First-principles data

- BiGaPt2Zr2 (I-42d), under biaxial strain of +1% in the (110) plane: DD-r²SCANH+SOC calculated smallest direct gap 1.113 eV
- Sn4CdPbTe6 (P2/m), at 6 gigapascals: mBEEF volume 28.2 Å³/atom
- Co7Mo2Nb4 (R3m): MACE-MPA-0 (machine-learned potential) volume 13.5 Å³/atom
- 4H-zinc sulfide: HSE06 (remark: doubtful: the cell may not be fully relaxed) lattice constant a 3.825 Å, lattice constant c 12.51 Å, density 4.082 g/cm³, mean distance to the nearest neighbour 2.343 Å, shortest distance from S to its first shell of neighbours 2.342 Å, longest distance from S to its first shell of neighbours 2.348 Å [measured: a = 3.814, c = 12.46 Å (4H); ZnS (β, hexagonal 6mm, P63mc): density = 4.1 g/cm³ (single crystal)]